Computed values

r2SCAN predicts that Ba<sub>2</sub>AgGa<sub>4</sub>Sn<sub>3</sub> in No. 115 has a shortest Ga–Sn bond length of 2.74 Å, a shortest Ag–Ga bond length of 2.79 Å and a shortest Ba–Ag bond length of 3.66 Å. r2SCAN predicts that CoPtCuGa in No. 216 has a shortest Co–Cu bond length of 2.57 Å, a shortest Co–Ga bond length of 2.57 Å and a shortest Pt–Cu bond length of 2.57 Å. r²SCAN+U predicts that SrNpHfO6 in P-31c has a shortest Np–O bond length of 2.07 Å, a shortest Hf–O bond length of 2.09 Å and a shortest Sr–O bond length of 2.56 Å. r²SCAN+rVV10 gives FeGeAsO in No. 129 a shortest Fe–O bond length of 2.06 Å and a shortest Ge–As bond length of 2.54 Å. r2SCAN predicts that LaSn<sub>2</sub> in No. 65 has a d<sub>NN</sub>(Sn–Sn) of 2.99 Å and a shortest La–Sn bond length of 3.30 Å. r2SCAN predicts that WMoSn in No. 139 has a shortest W–Mo bond length of 2.68 Å and a d<sub>NN</sub>(Sn–Sn) of 2.85 Å. r²SCAN+U gives NiGeF<sub>4</sub> in No. 31 a shortest Ge–F bond length of 1.84 Å and a shortest Ni–F bond length of 1.88 Å. r2SCAN predicts that Sr<sub>3</sub>In<sub>8</sub>Al<sub>3</sub> in No. 71 has a shortest In–Al bond length of 2.88 Å, a d<sub>NN</sub>(In–In) of 2.93 Å, a shortest Sr–Al bond length of 3.35 Å and a shortest Sr–In bond length of 3.47 Å. r2SCAN gives Ti<sub>3</sub>Co<sub>2</sub>Zn<sub>3</sub> in No. 189 a shortest Ti–Co bond length of 2.47 Å and a d<sub>NN</sub>(Zn–Zn) of 2.61 Å. r2SCAN gives SrLa<sub>2</sub>Pt in No. 166 a shortest La–Pt bond length of 2.93 Å and a d<sub>NN</sub>(Sr–Sr) of 4.27 Å. r²SCAN+U predicts that PbCrO(BO3) in Pnma has a shortest B–O bond length of 1.38 Å, a shortest Cr–O bond length of 1.94 Å and a shortest Pb–O bond length of 2.31 Å. r2SCAN gives ZrZn<sub>2</sub>In in No. 123 a shortest Zn–In bond length of 2.94 Å and a shortest Zr–Zn bond length of 2.94 Å.